We ran DFT (r2SCAN) on orthorhombic Ca2Rh2Al in #71 and found that its product of resistivity and electron mean free path along the least favourable axis is 23.5 ×10⁻¹⁶ Ω m².
We ran DFT (r2SCAN) on orthorhombic Ag5SiS4 in #59 and found that its product of resistivity and electron mean free path along the least favourable axis is 144 ×10⁻¹⁶ Ω m².
When tetragonal Zr2TiAuO in #123 is calculated with DFT (r2SCAN), the product of resistivity and electron mean free path along the least favourable axis is 32.5 ×10⁻¹⁶ Ω m².
We ran r2SCAN+rVV10 on rhombohedral La8AsSe3S4 in #166 and found that its product of resistivity and electron mean free path along the least favourable axis is 28.8 ×10⁻¹⁶ Ω m².